[r²SCAN] orthorhombic In5Y2Ge [Pmmm]: magnetic moment = 0.0 μB per atom
[r²SCAN] orthorhombic Ir2W [Immm]: magnetic moment = 0.0 μB per atom
[r²SCAN] Ac4PdTl12 [Im-3m]: magnetic moment = 0.0 μB per atom
[r²SCAN] hexagonal AuYO2 [P6_3/mmc]: magnetic moment = 0.0 μB per atom